formula; symmetry; theory; remark; ΔE_mix vs. Fm-3m SrS and Fm-3m SrSe [meV atom⁻¹]
Sr4Se3S; No. 221; HSE06; doubtful: it includes the strain energy of another functional's geometry; 10.41